DFT results

formula  space group  method  result
PdMn2Cs4F12  No. 141  r²SCAN+U  mh (∥ ab) 42 m_0
SrLiCsCl4  No. 11  r²SCAN+rVV10  m*h,b 0.64 m_0; valence-band hole effective mass at an angle of 2° to a 9.6 m_0; m* of holes at 2° from the normal to (001) 38 m_0
C7H7NO3  No. 2  r²SCAN+rVV10  hole mass mh at 9° off the b-axis 1.5 m_0; hole effective mass at 26° from the a* axis 2.7 m_0; hole effective mass along a direction 21° from [10−1] 7.0 m_0
LaBSe3  No. 33  r2SCAN  m*h,b 1.1 m_0; c-axis hole mass mh,c 1.5 m_0; hole effective mass along the a axis 2.7 m_0